{"compound": "hexagonal CaClHS", "space_group": "P6_3mc, #186", "method": "PET-OMat-S (machine-learned potential)", "V/N [Å^3/atom]": 25.9}
{"compound": "HfVN2", "space_group": "I41/amd", "method": "r²SCAN+rVV10", "remark": "not the ground state", "V/N [Å^3/atom]": 10.6}
{"compound": "monoclinic BaO7SrV2", "space_group": "C2, #5", "method": "DFT-r2SCAN", "V/N [Å^3/atom]": 17.3}
{"compound": "GaInAsSb", "space_group": "Pmm2", "method": "DFT (LDA)", "V/N [Å^3/atom]": 27.9}